{"compound": "Hf3TaAl2C2", "space_group": "No. 156", "system": "neutral Vac(Hf) (site 1 of 3), 32-atom supercell, referenced to the pure elements", "method": "optB88-vdW", "remark": "doubtful: it includes the strain energy of another functional's geometry", "defect formation energy [eV]": 4.5}
{"compound": "RuAl3(100) surface", "space_group": "No. 136", "system": "9.7 Å thin film", "method": "TM", "surface energy [J/m²]": 2.4}